PBE0-D3(BJ)/SMD//B3LYP-D4 gives the aqueous cleavage of the Si-O bond of Si(OSi(OH)3)F2-OSi(OH)3 (a cluster model of SiO2) by H3PO4 (3 extra explicit H2O, [etchant] = 1 M, associative pathway) (remark: this method missed its lab check) a Gibbs energy barrier at 25 °C (largest rise from the reactants or any minimum reached first) of 41.7 kJ/mol and a log10 of the Eyring rate per bond in s⁻¹ (25 °C, 1 mol/L of etchant) of 5.5. ωB97M-V/C-PCM//B3LYP-D4 predicts that the breaking of the Si-N bond by OH⁻(aq) in SiN_x modeled as the cluster Si(NH₂)₂F-NH₂ (3 extra explicit H2O, [etchant] = 1 M, associative pathway) (remark: this method missed its lab check; ωB97M-V's Si-N barriers are far below those from measured etch rates) has a Gibbs energy barrier at 25 °C (largest rise from the reactants or any minimum reached first) of 69.7 kJ/mol and a log10 of the Eyring rate per bond in s⁻¹ (25 °C, 1 mol/L of etchant) of 0.6. ωB97M-V/SMD//B3LYP-D4 predicts that the aqueous cleavage of the Si-O bond of Si-OH at a corner of the cage Si4O6, whose other corners bear H (a cluster model of SiO2) by HF with H3O⁺ (explicit solvation by 3 extra waters, 1 molar etchant in preassociated form, associative channel) (remark: this method missed its lab check) has a Gibbs energy barrier at 25 °C (largest rise from the reactants or any minimum reached first) of 50.2 kJ/mol and a log10 of the Eyring rate per bond in s⁻¹ (25 °C, 1 mol/L of preassociated etchant) of 4.0. DLPNO-CCSD(T)/CBS//B3LYP-D4 plus ωB97M-V/SMD solvation predicts that the aqueous wet-etch step in which HF breaks the Si-Cl bond of Si(SiH₃)₃-Cl (a cluster model for silicon previously etched with a halogen) (3 extra explicit H2O, [etchant] = 1 M, associative pathway) (remark: this method missed its lab check; rough, as its top isn't a saddle; a lower path may exist) has a Gibbs energy barrier at 25 °C (largest rise from the reactants or any minimum reached first) of 74.3 kJ/mol and a log10 of the Eyring rate per bond in s⁻¹ (25 °C, 1 mol/L of etchant) of -0.2. ωB97M-V/C-PCM//B3LYP-D4 gives the aqueous cleavage of the Si-O bond of SiF-O at a corner of the cage Si4O6, whose other corners bear H (a cluster model of SiO2) by HF (plus 3 explicit H2O, etchant conc. 1 M, proceeding associatively on a path other than the lowest found) (remark: this method missed its lab check; rough, as a constrained structure stands in for a saddle) a Gibbs energy barrier at 25 °C (largest rise from the reactants or any minimum reached first) of 47.6 kJ/mol. r2SCAN-D4/SMD//B3LYP-D4 gives the cleavage of the Zr-O bond in Zr(OH)₃-OSi(OH)₃ (a model cluster for Zr silicate) by aqueous H₃PO₄ (3 extra explicit H2O, [etchant] = 1 M, incoming ligand coordinates to the metal first) (remark: this method missed its lab check; the metal has fewer neighbors than in many solids, so may react far more easily than its film; the metal may hold too few waters; ωB97M-V's barriers on metals are below measured ones; forms with a further bridge, which can be much lower, were left out) a Gibbs energy barrier at 25 °C (largest rise from the reactants or any minimum reached first) of 47.6 kJ/mol and a log10 of the Eyring rate per bond in s⁻¹ (25 °C, 1 mol/L of etchant) of 4.4. PBE0-D3(BJ)/SMD//B3LYP-D4 gives Si–O bond scission by aqueous HF in the presence of H₃O⁺ for the SiH₃–OSiH₃ cluster model of hydrogen silsesquioxane (HSQ) (explicit solvation by 3 extra waters, 1 molar etchant in preassociated form, associative channel, distinct from the lowest channel identified) (remark: this method missed its lab check; rough, as a constrained structure stands in for a saddle) a Gibbs energy barrier at 25 °C (largest rise from the reactants or any minimum reached first) of 61.5 kJ/mol. PBE0-D3(BJ)/SMD//B3LYP-D4 predicts that the aqueous cleavage of the Si-O bond of Si(OH)F2-OH by H3PO4 (3 further explicit waters, etchant at 1 mol/L, associative path) (remark: this method missed its lab check) has a Gibbs energy barrier at 25 °C (largest rise from the reactants or any minimum reached first) of 34.5 kJ/mol and a log10 of the Eyring rate per bond in s⁻¹ (25 °C, 1 mol/L of etchant) of 6.7. DLPNO-CCSD(T)/CBS//B3LYP-D4 plus ωB97M-V/SMD solvation gives the aqueous cleavage of the Si-F bond of Si(OH)2F-F by water (3 further explicit waters, in pure water, associative path) (remark: this method missed its lab check) a Gibbs energy barrier at 25 °C (largest rise from the reactants or any minimum reached first) of 59.9 kJ/mol and a log10 of the Eyring rate per bond in s⁻¹ (25 °C, in pure water) of 2.3. ωB97M-V/SMD//B3LYP-D4 predicts that the aqueous cleavage of the Si-O bond of SiF2-O in the ring SiF2O(SiH2O)2 (a cluster model of strained SiO2) by H3PO4 (3 further explicit waters, etchant at 1 mol/L, associative path) (remark: this method missed its lab check) has a Gibbs energy barrier at 25 °C (largest rise from the reactants or any minimum reached first) of 47.7 kJ/mol, a log10 of the Eyring rate per bond in s⁻¹ (25 °C, 1 mol/L of etchant) of 4.4 and a log10 of the second-order Eyring rate constant per bond in L mol⁻¹ s⁻¹ (25 °C, dilute limit) of 4.4. PBE0-D3(BJ)/SMD//B3LYP-D4 predicts that Si-Si bond cleavage in SiH₂(SiH₃)-SiH₃ (a cluster model of silicon) by NH₃ in aqueous solution (3 additional explicit water molecules, 1 M etchant, direct pathway without adduct formation) (remark: this method missed its lab check) has a Gibbs energy barrier at 25 °C (largest rise from the reactants or any minimum reached first) of 145.7 kJ/mol and a log10 of the Eyring rate per bond in s⁻¹ (25 °C, 1 mol/L of etchant) of -12.7. ωB97M-V/SMD//B3LYP-D4 gives the rupture of the silicon-silicon bond of SiH₂-SiH₂ by the aqueous HF₂⁻ anion in the SiH₂(SiH₂)₄ ring used to model amorphous silicon (plus 3 explicit H2O, etchant conc. 1 M, proceeding associatively on a path other than the lowest found) (remark: this method missed its lab check; rough, as a constrained structure stands in for a saddle) a Gibbs energy barrier at 25 °C (largest rise from the reactants or any minimum reached first) of 80.3 kJ/mol.